Computed values

non-crystalline In–Ga–Zn oxide with [In]:[Ga]:[Zn] = 4:1:1, O atom (bonded to 3 In; 2.97 Å from the defect) at an O vacancy (charge 0; the missing O was bonded to 2 In and 1 Ga; nearest metals Ga at 1.6 Å, In at 1.8 Å, In at 2.5 Å, In at 3.3 Å and In at 3.5 Å)
functional: HSE06 on r2SCAN geometries
remark: such values missed their lab check; a learned potential made the glass
¹⁷O NMR quadrupolar coupling parameter C_Q: 5.12 MHz

bare anatase TiO2(101), surface Ti atom (bonded to 5 O, and to O of the adsorbate; 0.8 Å below the adsorbate-free surface's top heavy atom) beside intact adsorbed CoCp(CO)2, coverage 0.86 per nm²
functional: r2SCAN on r2SCAN+rVV10 geometries
remark: less sure, as electrons probably drifted into a level that the hole pulls down
Ti Bader charge (core-hole state, incl. hole charge): 2.04 e